DFT results

TiN [Fm3̄m], Sn in solid solution, rich limits from the elemental reference phases or the onset of spontaneous vacancy formation, neglecting secondary compound phases by PBEsol on r²SCAN geometries (remark: the same calculation in r2SCAN missed its lab check) -> equilibrium activation energy Q for diffusion via N vacancies in the Ti-rich limit, measured from its lowest-energy site 5.58 eV, activation energy for N-vacancy-mediated diffusion at equilibrium under N-rich conditions, referenced to the most stable site 13.19 eV
NbN [P6̄m2], Sb in solid solution, rich limits from the elemental reference phases or the onset of spontaneous vacancy formation, neglecting secondary compound phases by PBEsol on r²SCAN geometries (remark: the same calculation in r2SCAN missed its lab check; this route is in doubt) -> equilibrium activation energy Q for diffusion via N vacancies in the Nb-rich limit, measured from its lowest-energy site 7.56 eV, activation energy for N-vacancy-mediated diffusion at equilibrium under N-rich conditions, referenced to the most stable site 15.54 eV